compound & symmetry & theory & refr. index & optical birefringence & lab value \\
\hline
PaCuCl$_{6}$ & R-3 & PBEsol, of the electrons alone & 2.382 & 0.102 & - \\
KVW2O9 & Cmm2 & r2SCAN, of the electrons alone, at long wavelengths & 2.257 & 0.481 & - \\
Hf$_{3}$GeO$_{8}$ & P1 & r2SCAN, of the electrons alone, at long wavelengths & 2.110 & 0.080 & - \\
NaVO3 & P21/m & r2SCAN, of the electrons alone, at long wavelengths & 1.769 & 0.251 & NaVO3 (β, metamunirite, Pnma): refractive index 1.78 (at 589 nm, least principal value) \\
Hf$_{2}$SiO$_{6}$ & Imm2 & r2SCAN, of the electrons alone, at long wavelengths & 2.029 & 0.158 & - \\
PbBi2S4 & R-3m & r2SCAN, of the electrons alone, at long wavelengths & 3.356 & 0.861 & - \\
Bi2HgSe2Cl4 & C2/m & r2SCAN, of the electrons alone, at long wavelengths & 2.324 & 0.430 & - \\
ScKSe$_{2}$ & R-3m & PBEsol, of the electrons alone, at long wavelengths & 2.594 & 0.535 & - \\
CrVO4-type InPO4 & Cmcm & r2SCAN, of the electrons alone, at long wavelengths & 1.744 & 0.021 & refractive index 1.618 (orthorhombic, middle principal value) \\
SnGe2S3 & P3m1 & r2SCAN, of the electrons alone, at long wavelengths & 2.600 & 0.622 & - \\
CdAgLaP$_{2}$ & P3m1 & r2SCAN, of the electrons alone, at long wavelengths & 3.640 & 0.043 & - \\
Pd$_{2}$TlS$_{3}$ & P-3m1 & r2SCAN, of the electrons alone, at long wavelengths & 4.010 & 0.263 & - \\